With r2SCAN meta-GGA, we obtain for a Ga atom (with a share of the trapped electrons; neighbours O at 1.85, 1.88 and 1.96 Å; nearest metal In at 2.64 Å; 2.63 Å from the defect) at interstitial H (charge -1; as a hydroxyl; nearest metals Ga at 2.4 Å, Zn at 2.6 Å, Ga at 2.6 Å, In at 2.7 Å and In at 2.9 Å) in amorphous InGaZnO4 (cooled at 3 K/ps) (remark: such values missed their lab check; a learned potential made the glass; metals trap two of the electrons, and in HSE06 such forms are almost never as stable as charge +1; includes a lasting rearrangement of the glass) a ⁷¹Ga quadrupole coupling C_Q (eQV_zz/h) of 23.0 MHz and an electric-field-gradient (EFG) asymmetry η of 0.68.